DFT results

Calculations on Tl2O2ClBr (Pmm2, orthorhombic) with DD-PBE0 yield a calculated energy band gap of 2.1 eV.

Calculations on TaW3S7Te (P3m1, trigonal) with LDA (remark: doubtful: it includes the strain energy of another functional's geometry) yield a ΔEf of -0.9 eV per atom.

Calculations on GaB4As3P2 (R3m, rhombohedral) with r²SCAN (remark: doubtful: the result may have an error that comes from the set-up or the analysis) yield an average distance from the As site to its first coordination shell of 2.140 Å.

With GGA-PBEsol, we obtain for Sr3Sc2Cu2O5Se2 (I4/mmm) a ΔEf of -2.5 eV per atom.

With PBEsol+DMFT, we obtain for Ti6RuCu (I4/mmm) a largest paramagnetic-state d-shell local moment at long times of 0.163 μB, a max. d-shell μ_inst of 1.673 μB and a QP mass enhancement of 1.188.

With vdW-DF-cx, we obtain for Mg6SnO8 (Fm-3m, cubic) a bulk modulus B0 of 128 GPa.

With MACE-MPA-0 (machine-learned potential), we obtain for CdCu2O3 (Cmmm, orthorhombic) a Voigt–Reuss–Hill shear modulus of 29.71 GPa, a VRH-averaged elastic modulus E of 82.51 GPa, a VRH Poisson's ratio of 0.388, a longitudinal sound speed in the polycrystalline material of 4.970 km s⁻¹, a transverse acoustic velocity vT in polycrystalline form of 2.123 km s⁻¹ and a Debye temperature derived from elastic moduli of 311.4 K.

Calculations on HfVSnS6 (P3m1, trigonal) (moments aligned ferromagnetically) with rev-vdW-DF2 yield a ΔEf of -1.0 eV per atom.